{"formula": "Cd₂STe", "sg": "I4̄2d, No. 122", "case": "neutral Cd self-interstitial (Cdᵢ), 40-atom supercell, elemental reference states", "xc": "SOGGA", "remark": "doubtful: it includes the strain energy of another functional's geometry", "E_form [eV]": 1.7}